First-principles data

Task: estimate the HSE06@PBE result for the (111) antifluorite Li₂Se surface (17.4 Å thick).
Answer: electron affinity 1.1 eV

Q: What does TPSS give for the (001) B1 MgTe surface (9.0 Å thick)?
A: The electron affinity is 4.3 eV.